P at the bcc Mo Σ5(001) twist boundary (substitutional at Mo site, 1.01 solute atoms/nm²) was studied in r²SCAN, where its nearest-neighbor P-Mo distance (shortest) equals 2.49 Å, its Bader charge of the P solute equals -1.14 e and its GB expansion along the plane normal, referenced to the clean GB equals -0.02 Å.